First-principles data

r²SCAN run on beta-SiC, F incorporated on the C sublattice, most stable geometry for each charge state (remark: not checked against measurements) finished: relaxation volume (charge +2, Fermi level at the valence band top) = 5.4 Å³, relaxation volume (charge +2, Fermi level at the conduction band bottom) = 4.5 Å³, slope of the formation energy with tensile biaxial strain in the (001) plane (charge +2, Fermi level at the valence band top) = -104 meV/%, slope of the formation energy with tensile strain under uniaxial stress along [110] (charge +2, Fermi level at the valence band top, minimum over orientations) = -56 meV/%, slope of the formation energy with tensile strain under uniaxial stress along [110] (charge +2, Fermi level at the valence band top, maximum over orientations) = -54 meV/%
transition-state theory on r²SCAN+rVV10 run on amorphous SiO2 with 4.1 OH per nm², reaction SiMe3(NHSiMe3) → hmds* + H* (by N-H scission, opening one of the surface's Si-O bonds; SiMe3(NHSiMe3) = hexamethyldisilazane), 1.45 nm² cell, gas at 10 Pa (remark: this method missed its lab check on sticking probabilities; one patch of a glass that a learned potential made; the adsorbed and transition states count from slightly different forms of the surface; the product can fall back, so it assumes a further step that takes 1 s; the slab has a lower form; with estimated vibrations) finished: log10 of the net rate per site in s⁻¹, ignoring competing reactions (150 °C) = -10.5, log10 of the net rate per site in s⁻¹, ignoring competing reactions (250 °C) = -11.7, log10 of the net rate per site in s⁻¹, ignoring competing reactions (350 °C) = -12.4, log10 of the net rate per site in s⁻¹, ignoring competing reactions (450 °C) = -13.0